Calculated properties

According to HSE06 on r2SCAN geometries, an O atom (bonded to 1 In, 1 Ga and 1 Zn; 2.98 Å from the defect) at an O vacancy (charge 0; the missing O was bonded to 2 In and 1 Ga; nearest metals In at 1.5 Å, Ga at 1.9 Å, Zn at 3.0 Å, In at 3.1 Å and Ga at 3.4 Å) in reduced-density amorphous InGaZnO4 (ρ = 4.75 g cm⁻³) (remark: such values missed their lab check; a learned potential made the glass; includes a lasting rearrangement of the glass) has a ¹⁷O QCC (C_Q) of 5.24 MHz.
According to DFT (PBEsol), the band of the antisymmetric C-H stretch of CH2 bonded to C and N (the lower in wavenumber of 2 such; one mode per cell) at the reacting site after the step O-H* + Hf(NEtMe)4 → O-Hf(NEtMe)3* + HNEtMe on Si(100)-(2×1), with one OH and one H on each dimer, and every OH on the same side of the row (1.2 nm² cell) (remark: the product may have lower forms) has an average bond length for the stretching mode of 1.115 Å.
At the r2SCAN+rVV10 level, ZrCl4 on the pristine bixbyite In2O3 (111) surface (coverage 0.56 per nm², reacted: split into ZrCl3 (on In and O) and Cl (on In), 1 Zr-Cl bond opened) (remark: not checked against measurements; other products may be lower) shows an energy change on reactive adsorption of the gas-phase molecule (negative if exothermic) of -3.57 eV.
At the r2SCAN ΔSCF on r2SCAN+rVV10 geometries level, a surface O atom (bonded to H, and to O of the adsorbate; accepting an H bond from O, donating an H bond to O; 0.1 Å above the adsorbate-free surface's top heavy atom) beside reacted atomic O (turned into HO2 (with OH from the slab, on Si)) on (0001) surface of α-quartz (SiO2) with 9.7 geminal silanol groups per nm² (adsorption density 0.70 nm⁻²) (remark: its lab check passed, but had no case like this; other products may be lower; less sure, as electrons probably drifted into a level that the hole pulls down) shows an O 1s core-electron binding energy (CEBE) from the adsorbate-free substrate's vacuum level on a scale anchored to one measured line of 539.51 eV, a ΔE_B(O 1s) relative to the substrate line of 1.50 eV and a screening component of the substrate-referenced oxygen 1s binding-energy shift of 0.04 eV.
At the r2SCAN+rVV10 level, a free-standing (110) slab of tetragonal (P42/nmc) HfO2 with 6 cation layers (3.6 × 3.6 × 5.2 Å cell setting, +3% equibiaxial strain, adsorbate-free, no symmetry breaking allowed) (remark: not checked against measurements; keeps its phase only while its symmetry is held) shows a layer-averaged bond length for cation layer 1 (layer 1 outermost, both faces averaged) of 2.096 Å, a layer-averaged bond length for cation layer 2 (layer 1 outermost, both faces averaged) of 2.149 Å and a layer-averaged bond length for cation layer 3 (layer 1 outermost, both faces averaged) of 2.137 Å.
At the harmonic transition-state theory on optB88-vdW//rev-vdW-DF2 level, the elementary step CH3C(CH)C(CH)CH3* + * → CH3C(C)C(CH)CH3* + H* on Ru(10-11) (remark: the same calculation in rev-vdW-DF2 missed its lab check on barriers) shows a log10 k_f(200 °C) in s⁻¹ of 10.7, a log10 k_f(300 °C) in s⁻¹ of 11.1, a log10 k_f(400 °C) in s⁻¹ of 11.5 and a log10 of the site-normalized backward rate constant in s⁻¹ at unit coverages, 300 °C of 5.1.
According to HSE06 on r2SCAN geometries, Se-doped InP (F-43m, 6.25% of P sites substituted, 1.2×10²¹ cm⁻³) (neutral dopants in a periodic supercell, lattice constants fixed at the undoped r2SCAN+rVV10 values, without SOC) (remark: this method missed its lab check; the sampled k-points may miss some valleys) has an optical gap widening in a charged cell of the undoped host with as many extra electrons and a uniform positive background of 1.182 eV, a conductivity effective mass of the undoped host with an equal electron concentration in jellium of 0.290 mₑ and an unscreened ħω_p (undoped host, same electron count, jellium background) of 2.41 eV.
According to DFT (r2SCAN), wurtzite ZnO containing 16.7 at.% magnesium relative to total cations (unstressed, disorder represented by a single Zn40Mg8O48 quasirandom cell) (remark: the same calculation in r2SCAN+rVV10 missed its lab check) has a high-frequency relative permittivity ε_∞ perpendicular to c of 3.93 and an ε_∞ parallel to c of 4.00.
At the hybrid DFT (HSE06) level, interstitial La (La_i) diffusion in 4H-SiC (path: the lowest for long-range travel within one plane, charge +3) (remark: not checked against measurements) shows a lowest principal component of the activation elastic dipole tensor, transition state minus the orientation average of the ground state (positive if the crystal expands) of -18.3 eV, an intermediate principal value of the saddle-point elastic dipole tensor relative to the orientation-averaged ground state (positive = expansive) of -6.4 eV and a largest eigenvalue of ΔP_ij = P_ij(saddle) − ⟨P_ij(ground state)⟩ averaged over orientations (positive for lattice expansion) of 15.0 eV.
At the HSE06+rVV10 on r2SCAN+rVV10 geometries level, one Li atom on free-standing monolayer 1H-MoS2 with one S vacancy in the upper face, at 4% biaxial tension (remark: not checked against measurements; assumes that the spin changes freely) shows an E_b(top→bottom) through the sheet, referenced to the landing site of 2.95 eV and an E_b(bottom→top) through the sheet, referenced to the landing site of 3.14 eV.
At the scalar-relativistic MP2 level, a single gas-phase pair of neutral K and Se atoms (lowest-lying state found, central collision (b = 0), energy in the centre-of-mass frame) (remark: not checked against measurements) shows a minimum approach distance at an energy of 1 eV of 2.022 Å, a minimum approach distance at an energy of 3 eV of 1.888 Å, a minimum approach distance at an energy of 10 eV of 1.636 Å, a minimum approach distance at an energy of 30 eV of 1.338 Å, a minimum approach distance at an energy of 100 eV of 1.044 Å and a minimum approach distance at an energy of 300 eV of 0.775 Å.
At the DFT (PBEsol) level, perovskite-type SrTiO3 (P1 film in (110) orientation, strained -0.5% along both in-plane directions, a ≤ b in the pseudocubic basis) (remark: not checked against measurements; functionals disagree on whether it's polar; the cell is polar, so this may be a frozen ferroelectric's response; its symmetry isn't settled; omits the quantum motion that keeps real SrTiO3 non-polar) shows a point-charge polarization with formal ionic charges of 9.6 μC cm⁻².
At the r2SCAN+rVV10 level, Mg-substituted Pbca ZrO2 (antipolar orthorhombic), Mg/(all cations) = 3.12%, compensating O vacancy site fraction = 1.56% (lattice-matched to the polar phase's (111) plane under +1% biaxial strain, own minimum-energy orientation, cation disorder from a single Zr31MgO63 SQS) shows an effective coordination number around Mg of 5.8, a mean bond length around Mg of 2.147 Å, an effective coordination number around Zr of 6.7, a mean bond length around Zr of 2.155 Å, an effective coordination number around O of 3.4 and a mean bond length around O of 2.153 Å.
At the DFT (r2SCAN) level, an O atom (bonded to 1 In and 2 Ga; 3.79 Å from the defect) at an O vacancy (charge 0; the missing O was bonded to 2 Ga and 1 Zn; nearest metals Zn at 1.6 Å, Ga at 1.6 Å, Ga at 1.6 Å, Ga at 3.1 Å and Ga at 3.3 Å) in amorphous In-Ga-Zn oxide (In:Ga:Zn = 1:2:1) (remark: such values missed their lab check; a learned potential made the glass) shows a ¹⁷O QCC (C_Q) of 6.45 MHz and an asymmetry parameter η of the electric field gradient tensor of 0.18.
According to LAK on r2SCAN geometries, an O atom (bonded to 2 In and 1 Ga at 1.80 to 2.15 Å) (the lower in coupling of 2 such) in amorphous multicomponent oxide with In, Ga and Zn cations in a mole ratio of 2:1:1 (quenched, defect-free, sample ID 3) (remark: such values missed their lab check; a learned potential made the glass) has a ¹⁷O QCC (C_Q) of 4.75 MHz.
According to DFT (r2SCAN), AlTi4N3 (P63/mmc) (r2SCAN structure) has a Fermi velocity averaged over the Fermi surface of 3.16 ×10⁵ m/s.
At the ωB97X-D3(BJ) level, gaseous VO2Cl⁻ (doublet, anion of: chlorodioxovanadium) shows a q_Hirshfeld(V) of 0.34 e, a Hirshfeld charge q(O) per atom of -0.49 e, a q_Hirshfeld(Cl) of -0.36 e, an unpaired spin population on vanadium from Hirshfeld analysis of 1.03, a Hirshfeld spin population on each O atom of -0.02 and an unpaired spin population on chlorine from Hirshfeld analysis of 0.01.
At the r2SCAN on r2SCAN+rVV10 geometries level, a surface N atom (bonded to 2 H and Al, and to Hf of the adsorbate; donating an H bond to N; 0.1 Å above the adsorbate-free surface's top heavy atom) beside the adsorbed product of the step N-H* + Hf(NEtMe)4 → N-Hf(NEtMe)3* + HNEtMe on AlN (10-10) face with all top aluminum sites singly occupied by NH2 and all top nitrogen sites singly occupied by hydrogen (adsorption density 1.08 nm⁻²) (remark: the product may have lower forms) shows an initial-state Bader charge of N (no core hole) of -1.59 e and a Bader atomic charge q(N) in the core-hole final state, hole charge counted of -1.44 e.
According to DFT (r2SCAN), Sc on Ga's site next to a vacancy of N in wurtzite GaN (P63mc) (net spin 1 μB at charge 0 and 2 μB at charge -1) (remark: the spin is unsure; one charge would lose its carrier to a band; this method missed its lab check) has an acceptor level (0/-) above E_v of 2.50 eV and an acceptor level (0/-) below E_c of -0.13 eV.
According to r2SCAN+rVV10, interstitial F at the coincidence interface of Si-terminated CoSi2(111) with two sheets of graphene (solute coverage of one atom per 1.10 nm², surface unit cells matched 3:7, relative rotation 10.9°, 0.1% and 0.1% strain on graphene) (remark: the same calculation in r2SCAN missed its lab check; an idealized interface, with no sites tried inside the graphene) has a W_sep(with solute) − W_sep(clean) per solute atom (Rice-Wang, solute on the graphene fracture surface) of 2.84 eV and a change in the work of separation per area (solute on the graphene fracture surface) of 0.41 J/m².
At the transition-state theory on ωB97M-V//r2SCAN+rVV10 level, the reaction O-H* + O-TiCl3* → (O)2TiCl2* + HCl (later ligand exchange; following O-H* + TiCl4 → O-TiCl3* + HCl; the grafted Ti is bonded to one O and two OH of the surface) on α-phase Al2O3(0001) surface after hydroxylation, with an areal density of bridging OH of 15.3 nm⁻² (slab model with a 1.37 nm² lateral cell) (remark: r2SCAN+rVV10 missed its lab check on barriers; the products lie above the transition state) shows a log10(k/s⁻¹) at 100 °C of -1.3, a log10(k/s⁻¹) at 200 °C of 1.7, a log10(k/s⁻¹) at 300 °C of 3.6 and a log10(k/s⁻¹) at 400 °C of 5.0.
At the PBEsol on rescaled r2SCAN geometries (VASP) level, substitutional Sb on the As site at the (111) intrinsic stacking fault in InAs (No. 216) (charge state 0, relative to its bulk site) (remark: not checked against measurements) shows a relative energy of the site in a hexagonally stacked layer 0.4 Å from the fault centre towards the anion-terminated face of -0.007 eV and a site energy at 3.1 Å from the fault center toward the cation face (hexagonal stacking) of -0.004 eV.
According to ωB97X-D3(BJ), gaseous GaHF (name: fluorohydridogallium) has a q_Hirshfeld(Ga) of 0.42 e, a q_Hirshfeld(H) of -0.09 e, a q_Hirshfeld(F) of -0.33 e, an unpaired spin population on gallium from Hirshfeld analysis of 0.74, an unpaired spin population on hydrogen from Hirshfeld analysis of 0.19 and an unpaired spin population on fluorine from Hirshfeld analysis of 0.07.
At the scalar-relativistic CCSD(T) level, a single gas-phase pair of neutral N and Hg atoms (CM-frame energies, classical scattering off the repulsive wall of the lowest electronic state found) (remark: not checked against measurements) shows a momentum-transfer cross section at 100 eV of 3.00 Å², a momentum-transfer cross section at 300 eV of 1.80 Å², a momentum-transfer cross section at 1000 eV of 0.927 Å² and a momentum-transfer cross section at 3000 eV of 0.440 Å².